Calculated properties

the reaction Mo((CH3)3CN)2(NH2)* → Mo((CH3)3CNH)((CH3)3CN)(NH)* on Mo/N-terminated β-Mo2N(001) was studied in optB88-vdW//rev-vdW-DF2 (remark: this method puts whole depositions too far uphill; the program warned about an electronic state), where its reaction energy relative to isolated adsorbed species, without coadsorbate interactions equals 0.20 eV.
the decomposition of surface-bound CH$_2$C(O)O to surface-bound CHC(O)O and hydrogen adatom on Mo(110) was studied in RPBE//rev-vdW-DF2 (remark: not checked against measurements), where its reaction energy relative to isolated adsorbed species, without coadsorbate interactions equals -0.13 eV.
the reaction Al(N(CH3)2)(dmap)* → Al(dmap)* + N(CH3)2* on Al/Ni-terminated NiAl(110) (dmap: 1-dimethylamino-2-propoxide) was studied in optB88-vdW//rev-vdW-DF2 (remark: this method puts whole depositions too far uphill), where its reaction energy relative to isolated adsorbed species, without coadsorbate interactions equals 0.97 eV.
Within HSE06-D3(BJ)//r2SCAN+rVV10 with a ωB97M-V cluster correction, the etch step (*Si)Si(OH)3 → *Si(OH) + Si(OH)2(g) (Si(OH)2 leaving) on Si(111), with one H on each top Si atom (1.15 nm² cell) (remark: r2SCAN+rVV10 missed its lab check on desorption) is found to have a ΔE$_{rxn}$ (to separated products) of 2.06 eV.
Within RPBE//rev-vdW-DF2, the adsorbed-state conversion of Ti(NH$_3$)F$_2$ into Ti(NH$_2$)(HF)F on (100)-oriented TiN with nitrogen/titanium surface termination (remark: this method puts whole depositions too far uphill) is found to have a reaction energy relative to isolated adsorbed species, without coadsorbate interactions of 1.45 eV.
Within ωB97M-V//r2SCAN+rVV10, the reaction OH* + triazole → C2H2N3* + H2O (triazole = 1,2,4-triazole) on methylated amorphous SiO2 (a model of SiOCH), with 2.8 Si-CH3 and 1.4 OH per nm² (1.45 nm² cell) (remark: not checked against measurements; one patch of a glass that a learned potential made; the slab may have a lower form) is found to have a ΔE$_{rxn}$ (separated reactants → adsorbed products) of 0.20 eV, an overall reaction energy, separated reactants to separated products of 0.38 eV and a desorption energy E$_{des}$ of the gas-phase product of 0.18 eV.
Within rev-vdW-DF2//r2SCAN+rVV10, the reaction BuSH → SBu* + H* (by S-H scission; BuSH = butanethiol) on aminated m-HfO$_2$(001) (3.8 μ-NH$_2$ and 3.8 μ-OH per nm²) (supercell area of 1.06 nm²) (remark: not checked against measurements; the slab has a lower form) is found to have an adsorbed-product state energy with respect to the isolated reactants (with annealing of the surface) of -0.58 eV.
Within rev-vdW-DF2, the reaction hfac* → CHC(CF3)O* + CF3CO* on Ru(0001) (hfac: hexafluoroacetylacetonate) (remark: not checked against measurements) is found to have a reaction energy relative to isolated adsorbed species, without coadsorbate interactions of 0.08 eV.
Within optB88-vdW//rev-vdW-DF2, the reaction CH2CNHCH2* → CH2CNHCH* + H* on Rh(111) (remark: not checked against measurements) is found to have a reaction energy relative to isolated adsorbed species, without coadsorbate interactions of 0.05 eV.
Within HSE06-D3(BJ)//r2SCAN+rVV10 with a ωB97M-V cluster correction, the reaction H* + H* → H2(g) (recombinative desorption) at the two atoms of one dimer (Si-H and Si-H) on H-covered, 2×1-reconstructed Si$_{0.25}$Ge$_{0.75}$(001) surface (surface supercell of 2.51 nm²) (remark: not checked against measurements; one random arrangement of the alloy) is found to have a ΔE$_{rxn}$ (separated products) of 2.27 eV, a ΔE(ads. products), pre-desorption reaction energy of 2.20 eV and a desorption energy E$_{des}$ (gaseous product) of 0.07 eV.
The reaction C7H5O2* + H* → PhCOOH at a full inhibitor layer of benzoic acid (bound by PhCOOH + NH2* → C7H5O2* + NH3; 4.3 per nm²) on amorphous Si3N4 with 4.3 NH2 and 4.3 NH per nm² (1.16 nm² cell) was studied in r2SCAN+rVV10 (remark: this method missed its lab check on layers' densities and losses; its edge-sharing tetrahedra may be unusually reactive; one patch of a glass that a learned potential made; other bonds change too; the slab has a lower form), where its reaction energy ΔE, products in the adsorbed state equals 2.47 eV, its ΔE$_{rxn}$ to the separated products equals 3.58 eV and its desorption energy E$_{des}$ of the gas-phase product equals 1.10 eV.
The reaction Hf(NMe2)4 → Hf(NMe2)3* + NMe2* (Hf(NMe2)4 = tetrakis(dimethylamido)hafnium) at a full inhibitor layer of 1,3-diisopropylimidazol-2-ylidene (bound by IiPr → C9H15N2* + ½ H2; 1.3 per nm²) on bare W(110) surface (supercell area of 1.48 nm²) was studied in rev-vdW-DF2//r2SCAN+rVV10 (remark: not checked against measurements), where its ΔE$_{rxn}$ (separated reactants → adsorbed products) equals -0.74 eV.